First-principles data

We ran rMS-RPBEl on Fe4SnC2Se (P-6m2) and found that its electronic density of states near the Fermi level (within about 0.2 eV) is 0.679 states/eV per atom, its DOS spin polarization near EF is -44.96 % and its max. atomic spin moment ms is 1.756 Bohr magnetons.